Compound	Space group	Case	Method	Result
monoclinic Ca1 P4 Pd4 Zr1	#12	-0.5% (100) biaxial strain	r²SCAN	cell parameter a 10.75 Å; unit cell dimension b 3.987 Å; lattice parameter c 8.046 Å; volumetric mass density 7.063 g/cm3; average nearest-neighbour interatomic distance 2.426 Å; d_min(Ca–first shell) 3.080 Å
orthorhombic B4 Dy1 Fe1	#55	-	GGA-PBE	cell parameter a 5.887 Å; unit cell dimension b 11.39 Å; lattice parameter c 3.376 Å